Q: What does r2SCAN give for GeSi$_{2}$ in I-4m2, #119 (+2.4% axial strain in the [001] direction)?
A: The V/N is 21.1 Å³/atom.